Simulation summary

crystal	case	theory	remark	ΔE_ads (negative means binding) [eV]
SiMe2(NMe2)2 adsorbed on bare rutile SnO2(110)	coverage 0.78 per nm², intact	HSE06-D3//r2SCAN+rVV10	not checked against measurements; depends on the slab's thickness; at best metastable, as a reacted form is lower in r2SCAN+rVV10	-2.31